We ran r2SCAN+SOC on the (110) surface of LiPdH (P4/mmm) (15.6 Å film) and found that its work function is 3.38 eV.
We ran r2SCAN+D3(BJ) on the (010) surface plane of ZnP$_{2}$ (Pna2$_{1}$) (10.2-Å-thick slab) and found that its work function is 4.82 eV.
We ran DFT (PBEsol) on the (100) surface plane of CaY$_{2}$O$_{2}$ (I4/mmm) (9.7-Å-thick slab) and found that its work function is 2.59 eV.
We ran DFT (PBEsol) on the (110) surface plane of Hf$_{3}$Te (I$\bar{4}$) (7.9-Å-thick slab) and found that its work function is 3.81 eV.
When a sheet of ZrTaSnSe6 (Cm) (1 layer) is calculated with TM (remark: doubtful), the work function is 5.26 eV.
When the (110) surface plane of MgLaYAg (P4mm) (7.9-Å-thick slab) is calculated with DFT (PBEsol), the work function is 3.33 eV.
We ran MGGAC on a nanosheet of Zr$_{2}$TaSnSe$_{8}$ (Pm) (1L nanosheet) and found that its work function is 5.61 eV.
When the (110) surface plane of CuAu$_{5}$Sn$_{4}$ (I4) (17.8-Å-thick slab) is calculated with BLYP, the work function is 3.85 eV.
We ran r2SCAN meta-GGA on a (101)-oriented slab of MgTi$_{2}$Ir$_{2}$ (thickness t ≈ 11 Å (ordered-cell indices)) and found that its work function is 3.79 eV.
We ran optB88-vdW on the (10$\bar{1}$0) surface plane of ordered W$_{0.625}$Mo$_{0.375}$ (R32) (6.1-Å-thick slab) and found that its work function is 4.10 eV.
When the (100) surface plane of AuCu$_{2}$Zn (I$\bar{4}$m2) (3.8-Å-thick slab) is calculated with HSE06 hybrid DFT (remark: doubtful), the work function is 4.54 eV.
When a (110)-oriented slab of BaPdGa (thickness t ≈ 10 Å (ordered-cell indices)) is calculated with HSE06 hybrid DFT, the work function is 2.28 eV.
We ran HSE06 hybrid DFT on the (110) surface of ScTiIrNi (F-43m) (4.4 Å film) and found that its work function is 3.58 eV.
When the (11-20) surface of YZr2N3 (P-3m1) (9.8 Å film) is calculated with r2SCAN meta-GGA, the work function is 2.79 eV.
We ran DFT (PBEsol) on the (110) surface of VTc (Pm-3m) (8.5 Å film) and found that its work function is 4.83 eV.
We ran DFT (PBEsol) on the (001) surface of CaPtSi (P213) (6.3 Å film) and found that its work function is 3.86 eV.
When S$_{\mathrm{Te}}$ (next to 1 Ge and 2 Sb) in a sheet of GeSbTe$_{3}$ (16.7% S-doped) is calculated with DFT (PBEsol) (remark: doubtful), the work function is 5.11 eV.
When the (100) surface of MoP2 (Cmc21) (9.4 Å film) is calculated with DFT-LDA, the work function is 4.42 eV.
When the (110) surface plane of AgInSn$_{2}$ (P4/mmm) (9.3-Å-thick slab) is calculated with r2SCAN meta-GGA (remark: doubtful), the work function is 4.11 eV.
When the (10$\bar{1}$1) surface plane of Ni$_{2}$H (P$\bar{3}$m1) (9.6-Å-thick slab) is calculated with MVS (remark: doubtful), the work function is 4.87 eV.
When the (10$\bar{1}$1) surface plane of YAlSi$_{2}$ (P$\bar{3}$m1) (13.5-Å-thick slab) is calculated with r2SCAN+SOC, the work function is 4.33 eV.
We ran DFT (PBEsol) on a (101) film of Nb8Ru (about 9 Å thick ({310} on the underlying cubic axes), with Zr for the outermost Nb) and found that its work function is 3.37 eV.
When the (10$\bar{1}$0) surface plane of HfSnS$_{2}$ (R$\bar{3}$m) (10.0-Å-thick slab) is calculated with r2SCAN meta-GGA, the work function is 4.46 eV.
When the (0001) surface plane of ScPd$_{2}$In$_{2}$ (P$\bar{3}$m1) (5.5-Å-thick slab) is calculated with r2SCAN meta-GGA, the work function is 4.32 eV.
When the (001) surface plane of Sr$_{3}$MgIn (Cmcm) (11.5-Å-thick slab) is calculated with r2SCAN+SOC, the work function is 2.83 eV.
When the (110) surface plane of Mg$_{3}$RhCu$_{2}$ (P4/mmm) (8.9-Å-thick slab) is calculated with HISS, the work function is 3.99 eV.
When the (110) surface plane of LuAg$_{4}$ (I4/m) (9.4-Å-thick slab) is calculated with DFT (PBEsol), the work function is 4.33 eV.
When the (0001) surface of Ir2CoAl4 (R-3m) (13.3 Å film) is calculated with optB86b-vdW, the work function is 4.56 eV.
When the (100) surface plane of Zr$_{2}$Rh$_{2}$In (P4/mbm) (11.2-Å-thick slab) is calculated with r2SCAN+D3(BJ)-ATM+SOC, the work function is 3.61 eV.
When a (010)-oriented slab of TaPd$_{6}$Cu$_{5}$ (thickness ≈ 12 Å, indexed as {110} in the underlying tetragonal cell, Ni substituted for the outermost Cu) is calculated with HISS (remark: doubtful), the work function is 4.65 eV.
We ran r2SCAN+rVV10 on the (001) surface plane of Y$_{4}$RhNi (C2/c) (7.6-Å-thick slab) and found that its work function is 3.32 eV.
When the (001) surface of ScZrCoSi2 (C2/m) (8.2 Å film) is calculated with DFT (PBEsol), the work function is 3.49 eV.